Computed values

trigonal ZrNbAlC in No. 164, (10-10) slab, thickness t = 8.3 Å
functional: r2SCAN+rVV10+SOC
electronic density of states near the Fermi level (within about 0.2 eV): 0.539 states/eV per atom

Pt7In in Fm-3m, Pb substituting for In, 1 in 4
functional: DFT-r2SCAN
substitution energy E_sub: 1.4 eV

Ca4Au3Bi in R-3m
functional: r2SCAN+D3(BJ)
calculated band gap: 0.0 eV

rhombohedral Mg4Ag3Sn in No. 166
functional: TM
electronic density of states near the Fermi level (within about 0.4 eV): 0.282 states/eV per atom

MnFeAl2 in I-4m2, (100) surface, 7.2 Å film
functional: HISS
magnetic moment per atom: 1.6 μB per atom

cubic CaPtP in No. 198, neutral N interstitial defect, calculated in a cell of 24 atoms
functional: BLYP
electronic density of states near the Fermi level (within about 0.4 eV): 0.364 states/eV per atom

TaCo2NiSi5, slab model of the (11-20) surface, slab thickness of about 8 Å, indexed in the ordered cell, Co atoms nearest the surface replaced with Pt
functional: DFT-r2SCAN
electronic density of states near the Fermi level (within about 0.2 eV): 0.370 states/eV per atom

Hf5Ti2C7 in P-1, neutral C interstitial, 42-atom cell
functional: DFT-r2SCAN
electronic density of states near the Fermi level (within about 0.4 eV): 0.148 states/eV per atom

tetragonal TaCoCuAl in No. 99
functional: DFT (LDA)
remark: doubtful: it includes the strain energy of another functional's geometry
formation energy from the elements: -0.3 eV/atom

trigonal MgPbSnS3 in No. 156, neutral Pb antisite on the Sn site, vs. pure elements, 24 atoms/cell
functional: PET-OMat-S (machine-learned potential)
ΔEf: -0.2 eV

orthorhombic Ba3In2Ge2 in No. 71, (100) slab, thickness t = 8.9 Å
functional: WC
work function φ: 2.4 eV

In3GaAs3Sb in R3m, neutral In-on-Sb antisite, 32-atom cell, from the pure elements
functional: DFT-PBEsol
remark: doubtful
ΔEf: 1.2 eV

tetragonal TaMnNi14 in No. 123
functional: r2SCAN-L
electronic density of states near the Fermi level (within about 0.4 eV): 1.194 states/eV per atom
spin polarization around the Fermi energy: -40.28 %
largest atomic spin magnetic moment: 3.320 μ_B

tetragonal Rb2PdH4 in No. 136, (100) slab, thickness t = 14.5 Å
functional: HISS
remark: doubtful: it includes the strain energy of another functional's geometry
surface energy σ: 0.2 J/m2

InAlS2 in Ima2, (010) surface, 13.5 Å film
functional: DFT-r2SCAN
ionization potential: 5.1 eV

orthorhombic Ta4TiWMo10 in No. 65
functional: DFT-PBEsol
formation energy from the elements: -0.1 eV/atom